Calculated properties

Compound  Space group  Case  Theory  Result
HfTe₂O₆  Pa3̄, #205  -  r2SCAN+rVV10  atomic volume 19 Å³/atom
ScGa3O6  R3  carriers: electrons  a thermal average over PBEsol's bands (fitted to HSE06's)  conduction-band conductivity mass m*σ based on HSE06 band energies 0.342 m_e
InNiCs₂O₄  Cmc2₁, #36  -  r2SCAN+U  maximum local moment m_max 1.89 μB; magnetization 0.00 T; energy of the lowest non-ferromagnetic order relative to the ferromagnetic state -11 meV per magnetic atom
ReSeS  P1̄, #2  temperature: 300, mass of: S, mass: 79.0  Boltzmann equation in r2SCAN+rVV10, with S's mass set to 79  κl,avg (300 K, BTE, r2SCAN, mass of one element modified) 24.41 W/m-K; lattice thermal conductivity along the most conductive direction at 300 K (BTE, r2SCAN, atomic mass of one element changed) 39.41 W/m-K; lowest directional κL at 300 K (r2SCAN, phonon BTE, mass of one element altered) 1.52 W/m-K; κ_lat anisotropy ratio (max/min) at 300 K from the r2SCAN phonon BTE with mass substitution on a single element 25.92; r2SCAN BTE isotope-pure κph at T = 300 K, averaged over directions, with one element assigned a different mass 24.95 W/m-K; average frequency-normalised phonon broadening at 300 K from Boltzmann transport in r2SCAN with a modified mass for one element 0.30 %
NiCoSi₄  R3̄m, #166  spin-orbit: if heavy  linear response in r2SCAN  λep 0.22
NaGeNbO₅  Cc, #9  -  r2SCAN+rVV10  formation energy -2.4 eV/atom
MgSb2Te4  R-3m  -  r2SCAN+rVV10  r2SCAN phonon thermal conductivity in the a direction at 300 K from Boltzmann transport theory 2.02 W/m-K; b-axis κl at T = 300 K obtained by solving the BTE with the r²SCAN functional 2.02 W/m-K; κph ∥ c (300 K, BTE, r2SCAN) 0.68 W/m-K; phonon mean free path at 50% cumulative lattice thermal conductivity at 300 K (BTE, r2SCAN) 14.0 nm; directionally averaged lattice thermal conductivity κl at 300 K for a monoisotopic composition (Peierls–Boltzmann equation, r2SCAN) 1.58 W/m-K; 4ph scattering rate Γ_4ph normalised by the total rate for heat-carrying modes at 300 K (BTE with r2SCAN force constants) 9.4 %
In₂Li  Immm, #71  -  r²SCAN  width of the hyperbolic energy window 0.00 eV; chroma C* 5; CIELAB lightness 86; CIELAB a* -1; yellowness (b*) -5; minimum plasma energy over polarizations 3.43 eV
Pt₃Mg₃Ge₄  Im3̄m, #229  (110) slab  r²SCAN  WF 3.9 eV
Co₃MgGe₂  P6/mmm, #191  -  r²SCAN  formation energy 0.0 eV/atom
Ca₆K₂Si₄O₁₅  P2/c, #13  -  r²SCAN  atomic volume 13 Å³/atom
CuTlTeS₃  P2₁3, #198  -  r2SCAN+rVV10  atomic volume 28 Å³/atom